Calculations on Sc4Hf3ZrN8 in R-3m with DFT-r2SCAN yield an incompressibility of 242 GPa.
Calculations on ZrTa2Al4 in I4/mmm with DFT-r2SCAN yield an incompressibility of 145 GPa.
With DFT-r2SCAN, we obtain for YScGaGe in Amm2 a Drude plasma energy ħΩ_p of 2.56 eV, an rms Fermi velocity ⟨v_F²⟩^(1/2) of 3.68 ×10⁵ m/s, a ρλ of 29.9 ×10⁻¹⁶ Ω m², a ħω_p,min of 1.16 eV, a maximum Drude plasma frequency of 4.01 eV and a best-axis ρλ of 12.7 ×10⁻¹⁶ Ω m².
With DFT-r2SCAN, we obtain for orthorhombic Na2BaOS in Cmcm an effective hole mass parallel to a of 0.45 m₀ and a m_h* along c of 5.0 m₀.
With DFT-r2SCAN, we obtain for trigonal HfNb3C2As2 in P3m1 a reflectivity at 450 nm of 46 %, a reflectivity at 550 nm of 50 %, a reflectivity at 633 nm of 56 % and a reflectivity at 650 nm of 56 %.
With DFT-r2SCAN, we obtain for rhombohedral HgVF6 in R-3 a CBM effective mass of 4.90 m₀.
With DFT-r2SCAN, we obtain for cubic Mn2TaGa in Fm-3m a mean Mn Bader volume of 13.0 Å3, a mean Ta Bader volume of 16.8 Å3 and a mean Ga Bader volume of 15.5 Å3.
Calculations on Ca2Pd2Au15 in R-3m with DFT-r2SCAN yield a formation enthalpy of -0.28 eV atom⁻¹.